Formula  Space group  Case  Functional  ¹⁷O isotropic hyperfine coupling constant [MHz]  ¹⁷O anisotropic HFCC A_aniso (A∥ = A_iso + 2A_aniso) [MHz]  ¹⁷O quadrupolar coupling constant C_Q [MHz]  ∫(ρ↑ − ρ↓) dV over the atom's Voronoi cell [electrons]
rutile tin(IV) oxide  P4_2/mnm, tetragonal  Os-on-Sn substitution, charge +1, spin 3/2, about D2h symmetry, nucleus: O with 3 Sn at 2.05 to 2.07 Å, 4.24 Å from the atom with the most spin, mean of 8 alike  PBEsol on HSE06 geometries  -0.85  -0.33  6.53  0.005